PBEsol gives Bi2O2S (Pnnm) (at 4.5 GPa) a calculated E_gap of 0.7 eV.